Simulation summary

Q: What does SevenNet-0 (machine-learned potential) give for Mg2KAlTe4 (I-42m, tetragonal) (remark: doubtful: it relaxed to a cell whose proportions differ from the given one's by over 8%)?
A: The bulk modulus K is 27 GPa.

Task: estimate the PBEsol result for CaMnF6 (P312, trigonal).
Answer: bulk modulus K 44 GPa

Task: estimate the PET-MAD-S 1.6 (machine-learned potential) result for ZnIn2SnN4 (Pm, monoclinic) (fixed ZnGa2SnN4 cell).
Answer: bulk modulus K 273 GPa

Q: What does HSE06 give for Zr3In2Ga (P4/mmm, tetragonal)?
A: The bulk modulus K is 106 GPa.

Task: estimate the PET-OMat-S (machine-learned potential) result for TiMo4Al (C2/m).
Answer: bulk modulus K 185 GPa

Task: estimate the r2SCAN+D3(BJ) result for CaIn2O4 (I4/mmm, tetragonal) (remark: doubtful: the cell is unstable against strain in DFT).
Answer: bulk modulus K 144 GPa

Task: estimate the PET-MAD-S 1.6 (machine-learned potential) result for Fr3RbAu4 (Pmmm, orthorhombic).
Answer: bulk modulus K 16 GPa

Task: estimate the MACE-MPA-0 (machine-learned potential) result for MgCu2-type PuAl2 (remark: not the ground state).
Answer: bulk modulus K 82 GPa